Simulation summary

r2SCAN gives Heusler LuNi2Sn (using the UNi2Sn cell parameters) a K0 of 111 GPa.
BEEF-vdW gives NaIn3As2S2 (No. 115) (remark: doubtful: the result may have an error that comes from the set-up or the analysis) a K0 of 39 GPa.
PBEsol predicts that Rb2ScRuO6 (Fm-3m) has a K0 of 140 GPa.
PBEsol gives lead metastannate (No. 148) a K0 of 40 GPa.